Calculated properties

Task: estimate the Boltzmann equation in r2SCAN result for Cd2Ga2O5 (R3m).
Answer: mode-averaged phonon linewidth normalized by frequency at 300 K with the r2SCAN meta-GGA 10.0 %

Q: What does Boltzmann equation in r2SCAN give for Gd3AlO (Pm-3m)?
A: The mode-averaged phonon linewidth normalized by frequency at 300 K with the r2SCAN meta-GGA is 0.8 %.